We ran DFT-PBEsol on Ti3Hf2CrN6 [P-6] (on the lattice of Ti3CrMo2N6) (remark: doubtful) and found that its electronic DOS in a window of about ±0.4 eV centered on the Fermi energy is 0.501 states/eV per atom.
When Ge6 Mn3 Nb3 Y1 [P6mm] (-1.6% biaxial strain parallel to (0001)) is calculated with optB86b-vdW, the electronic DOS in a window of about ±0.4 eV centered on the Fermi energy is 0.510 states/eV per atom, the spin polarization P close to the Fermi level is 14.46 % and the largest local magnetic moment (spin contribution) is 2.003 Bohr magnetons.
We ran DFT (LDA) on FeRu [R-3m] (remark: not the ground state) and found that its electronic DOS in a window of about ±0.4 eV centered on the Fermi energy is 1.407 states/eV per atom and its largest local magnetic moment (spin contribution) is 0.000 Bohr magnetons.
We ran DFT-PBE on As3 Ga3 Mg1 Mn6 [P$\bar{6}$m2] (+1.6% biaxial strain parallel to (0001)) and found that its electronic DOS in a window of about ±0.4 eV centered on the Fermi energy is 0.570 states/eV per atom, its spin polarization P close to the Fermi level is -19.10 %, its largest local magnetic moment (spin contribution) is 2.213 Bohr magnetons, its energy difference ΔE with respect to the unstrained lattice is 6.018 meV/atom and its ⟨σ$_{∥}$⟩ (tension positive) is 4.064 GPa.
When Ti1 Y1 Zr2 [P3m1] (-1.5% biaxial strain parallel to (0001)) is calculated with DFT-PBEsol, the electronic DOS in a window of about ±0.4 eV centered on the Fermi energy is 1.300 states/eV per atom.
When Hf2ZrTaO8 [Amm2] (-4.5% uniaxial strain along [010]) is calculated with DFT-r2SCAN (remark: doubtful: the average over energy may be far from the value at the Fermi level itself, and can even change the other way), the electronic DOS in a window of about ±0.4 eV centered on the Fermi energy is 0.309 states/eV per atom.
When Ag1 In1 [R$\bar{3}$m] is calculated with DFT-PBE, the electronic DOS in a window of about ±0.4 eV centered on the Fermi energy is 0.361 states/eV per atom.
We ran PBE+D3(BJ) on Mo3 Re1 S8 [P$\bar{6}$m2] (-3% biaxial strain parallel to (0001)) and found that its electronic DOS in a window of about ±0.4 eV centered on the Fermi energy is 0.209 states/eV per atom, its energy difference ΔE with respect to the unstrained lattice is 21.98 meV/atom and its ⟨σ$_{∥}$⟩ (tension positive) is -7.266 GPa.
We ran WC on ordered Hf$_{0.25}$Zr$_{0.5}$Ti$_{0.25}$Si$_{2}$ [Amm2] and found that its electronic DOS in a window of about ±0.4 eV centered on the Fermi energy is 0.286 states/eV per atom.
When Au1 In2 Sb3 [Cm] (P1-type ordering) is calculated with DFT-PBEsol, the electronic DOS in a window of about ±0.4 eV centered on the Fermi energy is 0.472 states/eV per atom and the relative energy vs. Imm2 ordering is -3.601 meV/atom.
When Co6 Ge6 Zr1 [P6/mmm] (+3% biaxial strain parallel to (0001)) is calculated with DFT-PBEsol, the electronic DOS in a window of about ±0.4 eV centered on the Fermi energy is 0.810 states/eV per atom.
When Chevrel-phase LiMo$_{6}$Se$_{8}$ (uniaxially strained by +3% along [1$\bar{1}$00]) is calculated with DFT-PBE, the electronic DOS in a window of about ±0.4 eV centered on the Fermi energy is 0.537 states/eV per atom.